Task: estimate the r²SCAN result for a kesterite Cu$_2$BeSnS$_4$(110) slab (remark: may be polar).
Answer: γ$_{surf}$ 0.61 J m⁻²

Q: What does r²SCAN give for a Na$_2$Mo$_3$Se$_4$(010) slab (No. 2)?
A: The γ$_{surf}$ is 0.36 J m⁻².

Task: estimate the r²SCAN result for a hcp copper(0001) slab (No. 194).
Answer: γ$_{surf}$ 1.57 J m⁻²
In the lab, Cu (Fm-3m) shows a mean surface energy of 1.65 J/m² (solid-vapor).

Q: What does r²SCAN give for a NaY$_5$W$_{12}$O$_{32}$(10$\bar{1}$) slab (No. 10) (remark: may be polar)?
A: The γ$_{surf}$ is 0.96 J m⁻².

Q: What does r²SCAN give for a Ca$_3$Y$_2$Ge$_5$(010) slab (No. 63)?
A: The γ$_{surf}$ is 0.51 J m⁻².

Task: estimate the r²SCAN result for a HgZn$_3$Si$_4$As$_8$(210) slab (No. 17).
Answer: γ$_{surf}$ 0.79 J m⁻²

Task: estimate the r²SCAN result for a Mg$_3$Sn$_3$O$_6$N$_2$(0001) slab (No. 166).
Answer: γ$_{surf}$ 1.56 J m⁻²

Q: What does r²SCAN give for a L10 TaIr(101) slab?
A: The γ$_{surf}$ is 2.45 J m⁻².

Q: What does r²SCAN give for a Na$_3$Y$_7$Ge$_2$S$_8$(210) slab (No. 1) (remark: may be polar)?
A: The γ$_{surf}$ is 0.63 J m⁻².

Task: estimate the r²SCAN result for a Nb$_3$Ni$_2$Si(011) slab (No. 74) (spin polarization neglected).
Answer: γ$_{surf}$ 2.46 J m⁻²

Task: estimate the r²SCAN result for a Pt$_7$Al(211) slab (No. 225).
Answer: γ$_{surf}$ 1.88 J m⁻²

Q: What does r²SCAN give for a Ca$_2$NiHfO$_6$(001) slab (No. 14) (spin polarization neglected) (remark: may be polar)?
A: The γ$_{surf}$ is 1.74 J m⁻².

Task: estimate the r²SCAN+rVV10 result for a Zn$_2$GeTe$_4$(11$\bar{2}$2) slab (No. 164).
Answer: γ$_{surf}$ 0.26 J m⁻²

Task: estimate the r²SCAN+rVV10 result for the (100) surface of WMoSe2S2 (Pmma).
Answer: γ$_{surf}$ 0.19 J m⁻²

Q: What does r²SCAN give for a Hf$_2$Zr$_3$N$_4$(10$\bar{1}$3) slab (No. 164)?
A: The γ$_{surf}$ is 1.63 J m⁻².

Q: What does r²SCAN+rVV10 give for the (100) surface of ZrGe8Si3Se24 (C2)?
A: The γ$_{surf}$ is 0.50 J m⁻².